First-principles data

AsLiMg (Pnma) by a calculation of effective masses (r²SCAN on HSE06+D3's structure, without spin-orbit coupling) => mean hole mass 0.37 mₑ, density-of-states mass of the electrons 0.49 mₑ, electron mass in the lightest direction 0.23 mₑ, electron mass in the heaviest direction 0.41 mₑ, electrons' distance to the next band at their edge 1.13 eV, density-of-states mass of the holes 0.75 mₑ